{"formula": "ZrV₃C₄(11-20) surface", "sg": "#166", "case": "4.5 Å film", "xc": "r2SCAN+SOC", "electronic density of states near the Fermi level (within about 0.2 eV) [states/eV per atom]": 0.492}
{"formula": "Rb2Co2NiS4", "sg": "Fmmm", "case": "(110) surface, 7.3 Å film", "xc": "r2SCAN meta-GGA", "maximum atom-resolved spin moment [Bohr magnetons]": 1.732}